DFT results

r²SCAN run on Hf4Ti4BiAsSb2 (Amm2) (remark: doubtful: the cell and its end members may not have kept one structure) finished: ΔE_mix vs. I4mm Hf2Ti2BiSb and I4mm Hf2Ti2AsSb = 27.21 meV/atom